First-principles data

At the DFT-r2SCAN level, CdPb in I41md shows an enthalpy of formation of 0.1 eV per atom.
At the HSEsol level, BaYMnH₆ in F-43m, cubic shows an ε(0) of 55.
At the r2SCANh level, Mg₂Ga₂(CN₂)₅ in P-1, triclinic shows an atomic volume of 11 Å³/atom.
According to DD-RSH-CAM, K₆MgCl₈ in I4/mmm, tetragonal has a calculated DD-RSH-CAM direct–fundamental gap difference E_g,dir − E_g of 0.38 eV.
At the DFT-HSE06 level, vysotskite (PdS) in P42/m shows a calculated band gap E_g of 0.9 eV. Measurements on it find a band gap of 1.6 eV.
According to DFT-r2SCAN, Zn₄Sn₃O₁₀ in P-42₁m, tetragonal has a ρ_calc of 6.45 g cm⁻³, a decomposition energy (negative if stable) of 84 meV per atom and a cohesion energy of 4.27 eV per atom.
According to r2SCAN+rVV10, TcBr₃ (technetium tribromide) in Pmmn, orthorhombic has a ρ_calc of 5.14 g cm⁻³, a decomposition energy (negative if stable) of 31 meV per atom and a cohesion energy of 3.27 eV per atom.
At the DFT-r2SCAN level, LaPt₂Si₂ in I4/mmm, tetragonal shows an enthalpy of formation of -1.1 eV per atom.
According to r2SCAN, from the optical spectrum, IrO2 in P42/mnm has a plasma frequency of the conduction electrons of 3.91 eV.
At the DFT-r2SCAN level, Ge₃Ir₂Te₃ in R-3, rhombohedral shows a ρ_calc of 8.95 g cm⁻³, a decomposition energy (negative if stable) of -44 meV per atom and a cohesion energy of 4.49 eV per atom.
At the Meep, on r2SCAN+rVV10 with the gap of HSE06 level, Rb2In2TeS3 in Fmm2 shows an ER of the wire-grid polarizer (WGP) at 193 nm of 32.7 dB and a TM transmittance of the wire-grid polarizer at 193 nm of 26 %.
According to DFT-HSE06, Ac2Ge2O7 in P21/c has a calculated band gap E_g of 5.5 eV.
At the r2SCAN+U level, Cu₃AsO₃ in I-43d, cubic shows a calculated lowest direct bandgap of 2.03 eV.
At the DFT-r2SCAN level, YGeO₂(AsO₄) in P2₁/m, monoclinic shows a ρ_calc of 4.96 g cm⁻³, a decomposition energy (negative if stable) of 184 meV per atom and a cohesion energy of 5.27 eV per atom.
At the G0W0@r2SCAN level, NaWO₂N in C2/c, monoclinic (gap: G0W0) shows a calculated lowest direct QP bandgap (G0W0, before subtracting the exciton binding energy) of 4.82 eV.
According to DFT-r2SCAN, Ni3O4 in Fd-3m has a largest site-resolved magnetic moment of 1.70 μ_B, a volume magnetization μ_0M of 0.00 T, an absolute spin polarisation at the Fermi level of 100 % and an energy of the lowest non-ferromagnetic order relative to the ferromagnetic state of -278.9 meV per magnetic atom.